We ran DFT (r2SCAN) on Ac1 Ru2 Si2 (No. 139) and found that its electrons per atom (filled shells, Ac 6d) is 2.1, its band centre from the Fermi level (filled shells, Ac 6d) is -3.16 eV, its electrons per atom (filled shells, Ac 5f) is 0.5, its band centre from the Fermi level (filled shells, Ac 5f) is -3.23 eV, its electrons per atom (filled shells, Ru 4d) is 7.5 and its band centre from the Fermi level (filled shells, Ru 4d) is -2.48 eV.